At the PW91 level, cubic BaF2 (Fm-3m) (-1% biaxial strain in the (110) plane) shows a min. optical phonon freq. at Γ (imag. as negative) of 171.2 cm-1.
At the PET-OMAD-S+D3(BJ) (machine-learned potential) level, MgCd5Se6 (P3m1) shows a min. optical phonon freq. at Γ (imag. as negative) of 19.03 cm-1.
According to PET-OMat-S (machine-learned potential), a two-dimensional structure of FeSe (in-plane ε<sub>xx</sub> = ε<sub>yy</sub> = -1.6%) has a min. optical phonon freq. at Γ (imag. as negative) of 136.4 cm-1.
At the SevenNet-0+D3(BJ) (machine-learned potential) level, HfPtS4 (P2/m) (-1.2% biaxial strain in the (100) plane) shows a min. optical phonon freq. at Γ (imag. as negative) of 42.53 cm-1.
At the PBEsol+U level, orthorhombic TiSiO<sub>4</sub> (Cmmm) shows a min. optical phonon freq. at Γ (imag. as negative) of 161.8 cm-1.
At the DFT-LDA level, tetragonal RuPdAl<sub>2</sub> (P4/mmm) shows a min. optical phonon freq. at Γ (imag. as negative) of 124.0 cm-1.
At the AM05 level, cubic CaCl<sub>2</sub> (Fm-3m) (+1% equibiaxial strain in (001)) shows a min. optical phonon freq. at Γ (imag. as negative) of 138.6 cm-1, an average high-frequency dielectric constant of 3.131, a directionally averaged long-wavelength refractive index of 1.769 and an extraordinary minus ordinary refractive index of -0.002. As measured, unstrained CaCl2 (Pnnm) has a refractive index of 1.52 (at 589 nm, 298 K).
According to PET-MAD-S 1.6 (machine-learned potential), ScInN2 (P4/mmm) (-1.5% uniaxial strain along [100]) has a min. optical phonon freq. at Γ (imag. as negative) of 169.5 cm-1.
According to GGA-PBEsol, a two-dimensional structure of GaTe has a min. optical phonon freq. at Γ (imag. as negative) of 43.04 cm-1.
At the GGA-PBEsol level, wurtzite BeO (P6<sub>3</sub>mc) (under uniaxial strain of +3% in the [0001] direction, other dimensions fixed) shows a min. optical phonon freq. at Γ (imag. as negative) of 316.1 cm-1 and an average high-frequency dielectric constant of 3.138. Experiment gives unstrained BeO (P63mc) an electronic permittivity of 3 (optical dielectric constant).
According to GGA-PBEsol, cubic InWO<sub>3</sub> (Pm-3m) has a min. optical phonon freq. at Γ (imag. as negative) of 98.70 cm-1.
At the PET-OMAD-S (machine-learned potential) level, SnGeO4 (I-4m2) (+2.4% uniaxial strain along [001]) shows a min. optical phonon freq. at Γ (imag. as negative) of 149.6 cm-1.
At the PET-MAD-S 1.6 (machine-learned potential) level, trigonal PbGeMoO<sub>6</sub> (P312) shows a min. optical phonon freq. at Γ (imag. as negative) of -78.74 cm-1.
At the GGA-PBE level, rhombohedral ZnLa<sub>2</sub>TiO<sub>6</sub> (R-3) shows a min. optical phonon freq. at Γ (imag. as negative) of -41.67 cm-1, an average high-frequency dielectric constant of 5.599, a directionally averaged long-wavelength refractive index of 2.366 and an extraordinary minus ordinary refractive index of -0.086.
According to GFN1-xTB (tight binding), 2H-SiC (+2.4% equibiaxial strain in (10-10)) has a min. optical phonon freq. at Γ (imag. as negative) of 236.6 cm-1.
According to r2SCAN meta-GGA, Sr2HfO4 (I4/mmm) (on the lattice of Sr2TiO4) has a min. optical phonon freq. at Γ (imag. as negative) of 122.2 cm-1.
At the PET-OMat-S (machine-learned potential) level, monoclinic Zr<sub>2</sub>Ti<sub>2</sub>CoPt (C2/m) shows a min. optical phonon freq. at Γ (imag. as negative) of 56.32 cm-1.
At the SevenNet-l3i5 (machine-learned potential) level, trigonal CuGaS<sub>2</sub> (P3m1) shows a min. optical phonon freq. at Γ (imag. as negative) of 62.78 cm-1.
According to rVV10, rhombohedral SnCdSeTe (R3m) has a min. optical phonon freq. at Γ (imag. as negative) of 45.95 cm-1.
According to GGA-PBE, rhombohedral K<sub>3</sub>Au<sub>3</sub>Sb<sub>2</sub> (R-3m) (-0.75% axial strain in the [0001] direction) has a min. optical phonon freq. at Γ (imag. as negative) of 27.67 cm-1.
According to WC, orthorhombic CaCd<sub>2</sub>S<sub>3</sub> (Cmmm) has a min. optical phonon freq. at Γ (imag. as negative) of -113.3 cm-1.
According to GGA-PBEsol, CsCl-type ScAl (+3% equibiaxial strain in (111)) has a min. optical phonon freq. at Γ (imag. as negative) of 253.1 cm-1.
At the SevenNet-l3i5 (machine-learned potential) level, LaAlY2O6 (P3m1) shows a min. optical phonon freq. at Γ (imag. as negative) of -167.2 cm-1.
According to r2SCAN meta-GGA, monoclinic Sc<sub>4</sub>InAlN<sub>6</sub> (C2/m) (+1% axial strain in the [001] direction) has a min. optical phonon freq. at Γ (imag. as negative) of 137.9 cm-1, an average high-frequency dielectric constant of 8.138 and a directionally averaged long-wavelength refractive index of 2.853.